Calculated properties

crystal  symmetry  method  volume [Å³/atom]
Mn2Gd2O7  C2/m  PET-OMat-S (machine-learned potential)  15